DFT-PBEsol gives Mg2V2O7 [C2/m] a reciprocal of the direction-averaged inverse hole effective mass of 2.033 m_e, a G_VRH of 43.31 GPa, an E_VRH of 115.0 GPa, a Poisson's ratio from the Hill-averaged bulk and shear moduli of 0.327 and a polycrystalline P-wave velocity of 7.162 km s⁻¹.
r²SCAN+rVV10 gives monoclinic Sn4S3O3 [Cm, no. 8] a reciprocal of the direction-averaged inverse hole effective mass of 0.980 m_e and an ω_max(Γ) of the simulation cell of 569.0 1/cm.
DFT-r2SCAN gives hexagonal Lu2TeSeH2 [P-6m2, no. 187] (superlattice with 1/1 periodicity) a reciprocal of the direction-averaged inverse hole effective mass of 0.207 m_e.
r²SCAN+D3(BJ) predicts that Sc2Te3 [R-3c] has a reciprocal of the direction-averaged inverse hole effective mass of 0.178 m_e.
DFT (LDA) gives tetragonal CaZnGeSe4 [I-4, no. 82] a reciprocal of the direction-averaged inverse hole effective mass of 1.094 m_e.
SG4 gives monoclinic ordered Ba0.25Sr0.5Ca0.25Se0.5S0.5 [P2/m, no. 10] a reciprocal of the direction-averaged inverse hole effective mass of 0.452 m_e.
optB88-vdW gives tetragonal Li6S2Se [I4/mmm, no. 139] a reciprocal of the direction-averaged inverse hole effective mass of 0.736 m_e.
AM05 predicts that RbLi2BiCl6 [R-3] has a reciprocal of the direction-averaged inverse hole effective mass of 3.064 m_e.